With DFT-PBEsol, we obtain for rhombohedral Pb4ZnS4Se (#160) a ΔHf of -0.50 eV per atom. With DFT-r2SCAN, we obtain for Hf4AlC2As (P-6m2) a ΔHf of -0.97 eV per atom. With SevenNet-0 (machine-learned potential), we obtain for TiAlCu3 (R-3m) (R-3m order with 37% unlike pairs) a ΔHf of -0.18 eV per atom. Calculations on tetragonal Fe5Tl (#123) with DFT-PBEsol yield a ΔHf of 0.26 eV per atom. Calculations on monoclinic Hg2Pt2Ga (#15) with DFT-PBEsol yield a ΔHf of -0.22 eV per atom. Calculations on tetragonal W3As4 (#139) with DFT-r2SCAN yield a ΔHf of 0.22 eV per atom. Calculations on hexagonal SrPd3Au2 (#191) with SCAN yield a ΔHf of -0.55 eV per atom. With rev-vdW-DF2, we obtain for TiSn2S4Se2 (P-3m1) a ΔHf of -0.72 eV per atom. Calculations on cubic Y2BiTe (#227) with PET-OMat-S (machine-learned potential) yield a ΔHf of -1.13 eV per atom. With mBEEF, we obtain for rhombohedral Pb2CdSn2S5 (#166) (remark: doubtful: it includes the strain energy of another functional's geometry) a ΔHf of -0.45 eV per atom. With rVV10, we obtain for monoclinic VBr3 (#12) (FM) a ΔHf of -1.18 eV per atom. In experiments on VBr3 (R-3), the formation enthalpy is -107 kcal/mol (298 K). Calculations on trigonal VMo2Se2Te4 (#156) with SCAN+rVV10 (remark: doubtful: it includes the strain energy of another functional's geometry) yield a ΔHf of -0.40 eV per atom. With rSCAN, we obtain for cubic Ti6IrPd (#200) (remark: doubtful: it includes the strain energy of another functional's geometry) a ΔHf of -0.48 eV per atom. Calculations on trigonal TlGaSTe (#156) with HSE06+D3(BJ) (remark: doubtful: it includes the strain energy of another functional's geometry) yield a ΔHf of -0.28 eV per atom. Calculations on CoPtNi5 (R3m) with MACE-MPA-0 (machine-learned potential) yield a ΔHf of 0.04 eV per atom. Calculations on monoclinic Zn3Sn2Se2Te3 (#12) with PET-OMat-S (machine-learned potential) yield a ΔHf of -0.29 eV per atom. Calculations on TaSn3S6Se2 (Pm) with rev-vdW-DF2 yield a ΔHf of -0.60 eV per atom. With WC, we obtain for tetragonal Ag5FI4 (#139) a ΔHf of -0.44 eV per atom. With DFT (LDA), we obtain for trigonal Mo2SnS2Se4 (#156) (remark: doubtful: it includes the strain energy of another functional's geometry) a ΔHf of -0.47 eV per atom. Calculations on orthorhombic Ti3Co5Al4 (#25) with MACE-MPA-0 (machine-learned potential) yield a ΔHf of -0.43 eV per atom. With DFT (LDA), we obtain for CsLuO2 (R-3m) (remark: doubtful: it includes the strain energy of another functional's geometry) a ΔHf of -3.00 eV per atom. Calculations on tetragonal BeCdSi2As4 (#82) with SCAN (remark: doubtful: it includes the strain energy of another functional's geometry) yield a ΔHf of -0.19 eV per atom. Calculations on orthorhombic Sn3Pb3C4Ge2 (#25) with optPBE-vdW (remark: doubtful: it includes the strain energy of another functional's geometry) yield a ΔHf of 0.93 eV per atom. With PBEsol+D3(BJ), we obtain for hexagonal CsPbSb (#186) a ΔHf of -0.30 eV per atom. With DFT-r2SCAN, we obtain for monoclinic BaSrPb2S4 (#10) a ΔHf of -1.54 eV per atom. With DFT-HSE06, we obtain for trigonal Nb2Co4Al3 (#164) (remark: doubtful) a ΔHf of -0.46 eV per atom. Calculations on rhombohedral Cd3N2 (#167) with LAK (remark: doubtful: it includes the strain energy of another functional's geometry) yield a ΔHf of 0.41 eV per atom. Experimentally, Cd3N2 (Sc2O3 type, Ia-3) has a formation enthalpy of 38.6 kcal/mol (298 K). Calculations on Ru2CoPt4Cu (P4/mmm) with optB88-vdW (remark: doubtful: it includes the strain energy of another functional's geometry) yield a ΔHf of 0.07 eV per atom. With DFT (LDA), we obtain for In2SnAs (P63/mmc) (remark: doubtful: it includes the strain energy of another functional's geometry) a ΔHf of -0.01 eV per atom. Calculations on rhombohedral InCu2Sn4 (#166) with BEEF-vdW (remark: doubtful: it includes the strain energy of another functional's geometry) yield a ΔHf of 0.07 eV per atom. With DFT-PBEsol, we obtain for Ti4Mn3Fe (P4/mmm) a ΔHf of -0.34 eV per atom. With DFT-HSE06, we obtain for tetragonal CdScBi (#129) (remark: doubtful: it includes the strain energy of another functional's geometry) a ΔHf of -0.43 eV per atom.